DFT results

DD-PBE0 gives the self-trapped-hole peroxide state (q = +2) in amorphous In2O3 (on atoms within a few Å of an O site at the top of the valence band, originally bonded to In at 2.06 Å, In at 2.10 Å, In at 2.12 Å) (remark: a learned potential made the glass; not checked against measurements, and a related check on crystals missed; a single hole may be bound too weakly; one site in one model; includes a lasting rearrangement of the glass) an effective correlation energy U of -0.01 eV.

HSE06 (relaxed in HSE06) gives interstitial O in amorphous In-Ga oxide (In:Ga = 2:1) (at a site where it rests at charge 0 as a peroxide ion, with O bonded to In at 2.15 Å, In at 2.15 Å, and O bonded to Ga at 1.93 Å, In at 2.30 Å) (remark: a learned potential made the glass; not checked against measurements, and a related check on crystals missed; one site in one model) an effective correlation energy U of -1.11 eV.

HISS gives a vacant Si site near the SiO2/Si(001) interface (structural model 3) (4.8 Å into the Si from interface 2, at a site bonded to 4 Si) (remark: one site in one model; a nearby site is lower; a lower state of another sort isn't counted; not converged with the cell's size; the same calculation in HSE06 missed its lab check) an effective correlation energy U (charge +1) of 0.40 eV.

DFT (r2SCAN) predicts that hydrogen interstitial near the interface of nitrided SiO2 on polar 4H-SiC surfaces (3.5 Å into the amorphous SiO2 from interface 1, the Si face, (0001), of 4H-SiC against nitrided SiO2, bonded to 1 O at charge +1, bonded to 1 Si at charge -1) (remark: one site in one model; its depth differs with its charge; the same calculation in HSE06 missed its lab check) has an effective correlation energy U (charge 0) of -1.31 eV.

HISS gives N occupying the oxygen site in amorphous 3:2:1 In-Ga-Zn oxide (at an O site originally bonded to Ga at 1.82 Å, Zn at 1.88 Å, In at 2.14 Å) (remark: a learned potential made the glass; not checked against measurements, and a related check on crystals missed; a single hole may be bound too weakly; one site in one model) an effective correlation energy U of 0.33 eV.

HISS gives N occupying the oxygen site in amorphous 3:1:2 In-Ga-Zn oxide (at an O site originally bonded to Ga at 1.95 Å, In at 2.08 Å, In at 2.19 Å, In at 2.27 Å) (remark: a learned potential made the glass; not checked against measurements, and a related check on crystals missed; a single hole may be bound too weakly; one site in one model) an effective correlation energy U of -0.75 eV.

HISS gives vacant O site near the boundary between non-crystalline Al2O3 and non-crystalline In3GaZn2O8 (6.8 Å into the amorphous In3GaZn2O8 from interface 1, at a site bonded to 1 Ga + 1 In + 2 Zn) (remark: one site in one model; includes a wider rearrangement of the stack; not converged with the cell's size; an unsure charge correction; a lower structure may be missing; the same calculation in HSE06 missed its lab check) an effective correlation energy U (charge +1) of -0.67 eV.

DD-PBE0 predicts that N on O's site in amorphous In-Zn oxide (In:Zn = 1:1) (at an O site originally bonded to Zn at 1.96 Å, In at 2.02 Å, In at 2.14 Å) (remark: a learned potential made the glass; not checked against measurements, and a related check on crystals missed; a single hole may be bound too weakly; one site in one model) has an effective correlation energy U of 0.37 eV.